Calculated properties

Q: What does DFT (r2SCAN) give for nitrogen trapped by the silicon vacancy in trimolybdenum silicide (Mo3Si) (space group #223) (N next to 4 Mo, one Mo atom moved from its own site to a site of Si, including the vacancy's formation, N taken from N2 gas, removed Si referred to the pure element) (remark: not checked against measurements)?
A: The solution energy without ZPE correction is 3.95 eV and the ZPE-corrected solution energy is 3.97 eV.

Q: What does TASK give for a Si vacancy near the interface of SiO2 on Si0.75Ge0.25(001) strained to Si (0.9 Å into the Si0.75Ge0.25 from interface 1, at a site bonded to 2 O + 2 Si) (remark: one site in one model; the defect moves or rebonds away from this site; includes a wider rearrangement of the stack; its rebonding leaves an atom further out short of a bond; not converged with the cell's size; the same calculation in HSE06 missed its lab check)?
A: The disproportionation energy U_eff for 2 D^q → D^(q+1) + D^(q−1), q = -1 is 0.72 eV.

Q: What does r2SCAN with half a core hole give for an O atom (neighbours Zn at 2.00 Å (which has 4 O), Zn at 2.01 Å (4 O), In at 2.15 Å (6 O), Zn at 2.20 Å (5 O)) in amorphous In-Zn-O with In:Zn = 2:1 (defect-free, quenched sample 2, 1 eV broadening, energy scale calibrated to ZnO's measured peak) (remark: such values missed their lab check; a learned potential made the glass)?
A: The O K-edge XANES onset energy at σ = 0.25 Mb is 531.61 eV, the intensity-weighted mean energy of the O K-edge absorption (528–548 eV) is 538.41 eV, the location of the 1st of 4 maxima in the O K-edge absorption cross-section is 534.5 eV, the position of the 2nd of 4 oxygen K-edge absorption peaks is 537.7 eV, the E_peak (O K-edge absorption, peak 3 of 4) is 541.0 eV and the energy of the 4th of 4 peaks in the oxygen K-edge X-ray absorption spectrum is 546.1 eV.

Task: estimate the ωB97M-V/C-PCM//B3LYP-D4 result for the aqueous acid etch step on an oxidized Zr nitride surface (cluster ZrF3-NH2, Zr-N bond hydrolyzed with H3O⁺) (3 further explicit waters, etchant at 1 mol/L, hydrolysis) (remark: this method missed its lab check; the change with temperature is unreliable; the metal has fewer neighbors than in many solids, so may react far more easily than its film; the metal may hold too few waters; ωB97M-V's barriers on metals are below measured ones).
Answer: common logarithm of the transition-state theory (TST) rate per bond per second in 1 molar etchant at 80 °C 7.3 and common logarithm of the transition-state theory (TST) rate per bond per second in 1 molar etchant at 160 °C 8.5

Q: What does transition-state theory on r2SCAN+rVV10 give for the reaction SiH3CH3(g) → SiH2CH3* + H* (dissociative adsorption) at the two atoms of one dimer (bare Ge and bare Ge) on clean Si(001)-(2×1) whose top two atomic layers are Ge (2.36 nm² cell) (remark: this method missed its lab check on barriers; a lower path may exist)?
A: The log10 r (r in s⁻¹ per free site), from the gas phase at 1 Torr and 400 °C is 0.6, the log10 r (r in s⁻¹ per free site), from the gas phase at 1 Torr and 600 °C is 1.0, the log10 r (r in s⁻¹ per free site), from the gas phase at 1 Torr and 800 °C is 1.3, the log10 r (r in s⁻¹ per free site), from the gas phase at 1 Torr and 1000 °C is 1.6, the lg(k/s⁻¹), adsorbed state → TS, at 400 °C is 7.7 and the lg(k/s⁻¹), adsorbed state → TS, at 600 °C is 8.7.

Q: What does LAK on r2SCAN geometries give for an O atom (bonded to 3 In and 1 Zn at 2.10 to 2.45 Å) in amorphous In-Zn-O with In:Zn = 1:2 (defect-free, quenched sample 6) (remark: such values missed their lab check; a learned potential made the glass)?
A: The ¹⁷O C_Q is 3.59 MHz.

Q: What does DFT (r2SCAN) give for a freestanding 0.75-nm-thick (101)-oriented thin film of copper dialuminide (CuAl2) (space group #140) (12 atomic layers, both faces Al-terminated and cut 0.34 Å above the next Cu layer, with 4.3 O atoms/nm² adsorbed in an ordered layer on the top face, 300 K, current along [1-1-1], by projection on atomic spheres)?
A: The relative contribution of atomic layer 12 from the top (aluminum) to the ballistic conductance is 5.6 %.

Q: What does HSE06 on r2SCAN geometries give for a Ga atom (bonded to 4 O; 3.77 Å from the defect) at an O vacancy with one H 2.2 Å away (charge -1; as H on metal; the missing O was bonded to 2 Ga and 1 Zn; the metals nearest to the vacant site are Ga at 1.6 Å, Zn at 1.7 Å, Ga at 2.7 Å, Zn at 3.1 Å and Zn at 3.2 Å) in amorphous mixed oxide of indium, gallium and zinc in the atomic proportions 1:1:2 (remark: such values missed their lab check; a learned potential made the glass; metals trap two of the electrons, and in HSE06 such forms are almost never as stable as charge +1; includes a lasting rearrangement of the glass)?
A: The ⁷¹Ga quadrupolar coupling constant C_Q is 30.3 MHz.

Task: estimate the hybrid DFT (HSE06) result for a Nb-on-Zr substitution adjacent to a C-on-O substitution (NbZr–CO) in m-zirconium dioxide (charge 0, spin 1/2, on the O site with 4 Zr at a mean 2.21 Å, about C1 symmetry, nucleus: O with 1 Nb at 2.03 Å and 2 Zr at 2.10 to 2.16 Å, 2.74 Å from the atom with the most spin) (remark: this charge is never the stable one).
Answer: ¹⁷O A-tensor eigenvalue of smallest magnitude -3.59 MHz, intermediate-magnitude principal value of the ¹⁷O hyperfine tensor -4.23 MHz, largest-magnitude principal value of the ¹⁷O hyperfine tensor -12.4 MHz and core-polarization contribution to the ¹⁷O isotropic hyperfine coupling constant 1.99 MHz

Q: What does r2SCAN with semicore states give for an O atom (bonded to 3 In at 2.04 to 2.09 Å) in amorphous In-Ga-O with In:Ga = 3:1 (defect-free, quenched sample 8) (remark: such values missed their lab check; a learned potential made the glass)?
A: The ¹⁷O C_Q is 5.18 MHz.

Task: estimate the DFT (r2SCAN) result for a single interstitial W atom in a-HfO2 (charge +5, mean over cells' lowest sites) (remark: a learned potential made the glass).
Answer: net Bader charge of W 2.76 e and total magnetisation 1 Bohr magnetons

Q: What does r2SCAN+rVV10//rev-vdW-DF2 give for CH3N(CH3)CH2CHNCH adspecies on the Al termination of NiAl(100) (remark: the same calculation in rev-vdW-DF2 missed its lab check)?
A: The formation energy relative to CH4(g), NH3(g) and H2(g) is 4.16 eV.

Q: What does hybrid DFT (HSE06) give for an Y-on-Hf substitution adjacent to a C-on-O substitution (YHf–CO) in HZO (HfZrO4) (space group #7) (polar orthorhombic phase, Hf and Zr in alternate (001) planes, charge 0, spin 1/2, on the O site with 2 Hf and 2 Zr at a mean 2.19 Å, about C1 symmetry) (remark: this charge is never the stable one)?
A: The combined contribution of all carbon atoms to the net spin magnetisation is 0.66 electrons, the combined contribution of all hafnium atoms to the net spin magnetisation is 0.07 electrons, the combined contribution of all oxygen atoms to the net spin magnetisation is 0.23 electrons, the combined contribution of all yttrium atoms to the net spin magnetisation is 0.03 electrons and the combined contribution of all zirconium atoms to the net spin magnetisation is 0.01 electrons.

Task: estimate the HSE06-D3(BJ)//r2SCAN+rVV10 result for the etch step HF(g) → F (on 1 Ga) + H (on 1 P) (HF splitting its H-F bond, starting over Ga and P) on (110)-oriented GaP with a clean surface (1.25 nm² cell) (remark: not checked against measurements).
Answer: intrinsic barrier from the adsorbed state 0.25 eV, E_TS relative to the separated reactants -0.33 eV and activation energy of the reverse reaction 0.55 eV

Q: What does DFT (LDA) give for rutile-structured TiO2 with V-for-Ti and N-for-O substitutions (1 and 1, respectively, per 16-f.u. supercell) (lowest arrangement found, stress-free, space group Cm, the ideal rutile cell's axes a ≤ b, single domain at 0 K and fixed strain) (remark: the same calculation in r2SCAN+rVV10 missed its lab check; the cell is polar, so this may be a frozen ferroelectric's response; undoped rutile TiO2 comes out much too soft)?
A: The large-signal permittivity along c over ±1 MV/cm is 223, the induced polarization at 1 MV/cm in the stiffer direction along the c axis is 16.90 μC/cm², the energy storage density at 1 MV/cm in the stiffer direction along the c axis is 7.63 J/cm³, the induced polarization at 1 MV/cm in the softer direction along the c axis is 22.40 μC/cm² and the dielectric energy storage density at 1 MV/cm along the more polarizable of the +c and −c directions is 10.72 J/cm³.

Q: What does DFT (r2SCAN) give for a single interstitial B atom in a-W2C (relaxed from the largest voids, mean over sites) (remark: not checked against measurements; a learned potential made the glass; the glass settled further at some sites)?
A: The formation energy in the B-rich limit (bulk B reference) is -0.17 eV.